Simulation summary

Crystal  Case  Functional  Remark  Result
bare InP (110) substrate  surface In atom (bonded to 3 P, and to F of the adsorbate; 0.3 Å below the adsorbate-free surface's top heavy atom) beside reacted F2 (split into F (on P) and F (on In)), adsorbed at an areal density of 0.68/nm²  r2SCAN ΔSCF on r2SCAN+rVV10 geometries  its lab check passed, but had no case like this; its calibration, in a metal, may not carry over; other products may be lower  In 3d5/2 XPS peak position on a binding-energy scale zeroed at the adsorbate-free surface's vacuum level and calibrated with one measured line 449.01 eV
α-cristobalite SiO2(101) with 4.9 Q³ silanols/nm²  In atom (bonded to 3 C, and to O of the surface) of intact adsorbed InEt3, adsorbed at an areal density of 0.61/nm²  r2SCAN ΔSCF on r2SCAN+rVV10 geometries  its lab check passed, but had no case like this; its calibration, in a metal, may not carry over  In 3d5/2 XPS peak position on a binding-energy scale zeroed at the adsorbate-free surface's vacuum level and calibrated with one measured line 449.09 eV
clean a-InGaZnO4 slab  surface In atom (bonded to 6 O; 3.7 Å below the adsorbate-free surface's top heavy atom) beside reacted InEt3 (split into C4H10In (on O) and C2H5 (on In)), adsorbed at an areal density of 0.86/nm²  r2SCAN ΔSCF on r2SCAN+rVV10 geometries  its lab check passed, but had no case like this; one small patch, and a learned potential made the glass; its calibration, in a metal, may not carry over; other products may be lower  In 3d5/2 XPS peak position on a binding-energy scale zeroed at the adsorbate-free surface's vacuum level and calibrated with one measured line 450.48 eV
pristine bixbyite-type In2O3(111)  -  PBEsol ΔSCF on r2SCAN+rVV10 geometries  its calibration, in a metal, may not carry over  bulk-like In 3d5/2 binding energy at about 4 Å depth (vacuum-level reference, calibrated using one measured line) 449.30 eV
clean (0001)-oriented α-Al2O3 surface  In atom (in CH3In; bonded to C, and to 3 O of the surface) of reacted InMe3 (split into CH3In (on O) and 2 × CH3 (on Al)), adsorbed at an areal density of 0.73/nm²  HSE06 ΔSCF on r2SCAN+rVV10 geometries  its lab check passed, but had no case like this; its calibration, in a metal, may not carry over; other products may be lower  In 3d5/2 XPS peak position on a binding-energy scale zeroed at the adsorbate-free surface's vacuum level and calibrated with one measured line 450.31 eV
bare Si(100) in the p(2×2) buckled-dimer reconstruction  In atom (bonded to 3 C, and to Si of the surface) of intact adsorbed InMe3, adsorbed at an areal density of 0.85/nm²  HSE06 ΔSCF on r2SCAN+rVV10 geometries  its lab check passed, but had no case like this; its calibration, in a metal, may not carry over; at best metastable, as a reacted form is lower  In 3d5/2 XPS peak position on a binding-energy scale zeroed at the adsorbate-free surface's vacuum level and calibrated with one measured line 447.66 eV